Calculated properties

Compound & Case & Method & Remark & Transition level above valence band of bixbyite In2O3 (+5/0) [eV] \\
\hline
near-interface N_O after H addition in a stack of amorphous Al$_{2}$O$_{3}$ on (001)-oriented bixbyite In$_{2}$O$_{3}$ & 7.2 Å into the bixbyite In2O3 from interface 1 & TASK & one site in one model; the passivant doesn't stay bonded at the defect; includes a wider rearrangement of the stack; an unsure charge correction; its depth differs with its charge; the same calculation in HSE06 missed its lab check & 0.44 \\